Computed values

compound	space group	case	method	remark	result
NiAlGe	F-43m, No. 216	(110)-oriented surface, film thickness 5.9 Å	SG4	-	work function 4.55 eV
ordered Mg₀.₅Cd₀.₅O	Pmmn, No. 59	(100)-oriented surface, film thickness 9.4 Å	HISS	-	calculated smallest direct gap 2.366 eV
TaVN	Cm, No. 8	-	MS2	doubtful: it includes the strain energy of another functional's geometry	formation energy -0.94 eV/atom
Ca₂ZrO₄	Pbam, No. 55	H incorporated on the O sublattice (H_O) (5-fold site), 1/16 substitution	HSE06	-	lattice constant a 5.716 Å; lattice constant b 9.822 Å; lattice constant c 3.303 Å; mean distance from the doped site to its nearest neighbour 2.129 Å; change in volume per atom 0.141 %
Mg₂Cd₃S₄Te	I-4m2, No. 119	Au incorporated on the Cd sublattice (Au_Cd) (next to 4 S), 1/15 substitution	LDA	doubtful: the moment doesn't fit the electron count, so bands are partly filled on this k-mesh	net spin moment of the cell 0.848 μB; largest spin moment on one atom 0.129 μB
Ba2Sr2SeTe3	Cmmm	-	r²SCAN	-	formation energy -2.12 eV/atom
MgZn₃S₂Se₂	P3m1, No. 156	neutral S vacancy (V_S) (site 2 of 4), relative to the pure elements, supercell of 64 atoms	HSE06	-	formation energy 3.95 eV
B2 uranium arsenide	-	Sn incorporated on the As sublattice (Sn_As), 1/16 substitution	LDA	-	substitution energy 1.84 eV
Au₄Ag₃Al	P4/mmm, No. 123	(110)-oriented surface, film thickness 6.3 Å	optB88-vdW	-	work function 4.93 eV
YAgIn₅	P4/mmm, No. 123	Al incorporated on the In sublattice (Al_In) (12-fold site), doped with 5% aluminum	optPBE-vdW	-	density of states within about 0.4 eV of the Fermi level 0.429 states/eV per atom
Zr₂Co₂Sn	P4/mbm, No. 127	(100)-oriented surface, film thickness 10.6 Å	HSEsol	doubtful: it includes the strain energy of another functional's geometry	surface energy 2.05 J/m2
La₅Pb₃Sb	P6₃/mcm, No. 193	neutral La vacancy (V_La) (7-fold site), calculated in a cell of 36 atoms	r²SCAN	-	density of states within about 0.4 eV of the Fermi level 0.677 states/eV per atom